Calculated properties

Vanadium at the copper position in 3R β-CuCNS (6.25% V doping) was studied in HSE (remark: doubtful), where its calculated largest eigenvalue gap in the neighborhood of the Fermi level equals 1.698 eV. As measured, CuCNS (β, R3m) has an optical gap of 3.6 eV (p-type, absorption edge at 345 nm, diffuse reflectance).